1. H2 adsorbed on Ir(111), with a quarter layer of O in fcc hollows (2×2), coverage 0.98 per nm², reacted: split into 2 × H (on Ir), 1 H-H bond opened: RPBE shortest bond from adsorbate H to surface Ir 1.59 Å
2. atomic H adsorbed on Si-terminated IrSi(011) (axes b < a < c): rev-vdW-DF2 shortest bond from adsorbate H to surface Ir 1.60 Å
3. H adatom on Al/Ir-terminated IrAl(110): rev-vdW-DF2 shortest bond from adsorbate H to surface Ir 1.62 Å